Computed values

PBE0-D3(BJ) predicts that the gas-phase reaction SnCl3(OiPr) → SnHCl3 + Me2CO (remark: not checked against measurements) has a molar enthalpy of reaction, Δ_rH_m, at 298 K of 71.2 kJ mol⁻¹ and a reaction entropy ΔS$_r$ (298 K, 1 bar) of 173 J/(mol K).
rev-vdW-DF2//PBE0-D3(BJ) gives the gas-phase reaction Al(C2H5)2(CH3O) → Al(C2H5)2 + CH3O (remark: not checked against measurements) a 298 K enthalpy of reaction of 457.6 kJ mol⁻¹.
CCSD(T)//PBE0-D3(BJ) gives the gas-phase reaction ZnH(vinyl) → ZnH2 + C2H2 (remark: not checked against measurements) a molar enthalpy of reaction, Δ_rH_m, at 298 K of 164.4 kJ mol⁻¹.
CCSD(T)//PBE0-D3(BJ) predicts that the gas-phase reaction CH3NCNCH3 → CH3NCN + CH3 has a 298 K enthalpy of reaction of 284.6 kJ mol⁻¹.
ωB97M-V//PBE0-D3(BJ) gives the gas-phase reaction GaH2(SiH3) → GaH + SiH4 (remark: not checked against measurements) a molar enthalpy of reaction, Δ_rH_m, at 298 K of 65.4 kJ mol⁻¹, a free energy change ΔG for the reaction at 298 K, 1 bar of 37 kJ mol⁻¹, a free energy change ΔG for the reaction at 500 K, 1 bar of 17 kJ mol⁻¹ and a free energy change ΔG for the reaction at 700 K, 1 bar of -2 kJ mol⁻¹.
ωB97M-V//ωB97X-D3(BJ) gives the bimolecular oxidative-addition reaction between IrCl(CO)$_2$(g) and H$_2$O(g) producing IrH(OH)Cl(CO)$_2$(g) (remark: this method missed its lab check on transition metals' reaction enthalpies) a H(products) − H(reactants) at 298 K of -42.8 kJ mol⁻¹, a Δ$_r$G(100 °C, 1 bar) of 15.8 kJ mol⁻¹, a Δ$_r$G(200 °C, 1 bar) of 31.4 kJ mol⁻¹, a Δ$_r$G(300 °C, 1 bar) of 46.8 kJ mol⁻¹ and a Δ$_r$G(400 °C, 1 bar) of 61.9 kJ mol⁻¹.
PBE0-D3(BJ) predicts that the gas-phase reaction MoO2I2 → MoO2I + I (remark: not checked against measurements) has a 298 K enthalpy of reaction of 281.4 kJ mol⁻¹ and a reaction entropy ΔS at T = 298 K and p = 1 bar of 147 J/(mol K).
r2SCAN-D4//PBE0-D3(BJ) gives the gas-phase reaction Hf(NMe2)(OMe)3 → HfH(OMe)3 + MeN=CH2 (remark: not checked against measurements) a molar enthalpy of reaction, Δ_rH_m, at 298 K of 189.1 kJ mol⁻¹.
PBE0-D3(BJ) gives the gas-phase reaction Y(OtBu)3 + NH3 → Y(NH2)(OtBu)2 + tBuOH (remark: not checked against measurements) a molar enthalpy of reaction, Δ_rH_m, at 298 K of 80.0 kJ mol⁻¹ and a reaction entropy ΔS$_r$ (298 K, 1 bar) of 24 J/(mol K).
PBE0-D3(BJ)//ωB97X-D3(BJ) gives the reaction of RhCl3 with HI to form RhCl2I and HCl in the gas phase (remark: the same calculation in ωB97M-V missed its lab check on transition metals' reaction enthalpies; a ground state's spin is unsure) a H(products) − H(reactants) at 298 K of -72.9 kJ mol⁻¹.
ωB97M-V//PBE0-D3(BJ) predicts that the gas-phase reaction Hf(OMe)3(OiPr) → HfH(OMe)3 + Me2CO (remark: not checked against measurements) has a molar enthalpy of reaction, Δ_rH_m, at 298 K of 206.4 kJ mol⁻¹, a free energy change ΔG for the reaction at 298 K, 1 bar of 157 kJ mol⁻¹, a free energy change ΔG for the reaction at 500 K, 1 bar of 120 kJ mol⁻¹ and a free energy change ΔG for the reaction at 700 K, 1 bar of 82 kJ mol⁻¹.
rev-vdW-DF2//PBE0-D3(BJ) predicts that the gas-phase reaction WO2I2 → WO2I + I (remark: not checked against measurements) has a 298 K enthalpy of reaction of 320.5 kJ mol⁻¹.
PW6B95-D3(BJ)//ωB97X-D3(BJ) predicts that the gas-phase ligand exchange In(CH3)3 + SiH2I2 → In(CH3)2I + SiH2ICH3 (remark: not checked against measurements) has a H(products) − H(reactants) at 298 K of -114.6 kJ mol⁻¹.
CCSD(T)//PBE0-D3(BJ) gives the gas-phase reaction BH2(iPr) → BH3 + propene (remark: not checked against measurements) a molar enthalpy of reaction, Δ_rH_m, at 298 K of 119.6 kJ mol⁻¹.
r2SCAN-D4//ωB97X-D3(BJ) gives the gas-phase reaction MoOF4 + cyclo[OSiH2OSiH2] → MoO(OSiH2OSiH2F)F3 (second reactant: a molecular model of a siloxane ring of two Si; surface modeled: silica) (remark: not checked against measurements; the new group bends back onto the metal, which a surface may not allow) a H(products) − H(reactants) at 298 K of -183.5 kJ mol⁻¹.
r2SCAN-D4//PBE0-D3(BJ) gives the gas-phase reaction Y(MeCp)3 + H2O → Y(MeCp)2(OH) + MeCpH (remark: not checked against measurements) a molar enthalpy of reaction, Δ_rH_m, at 298 K of 10.2 kJ mol⁻¹.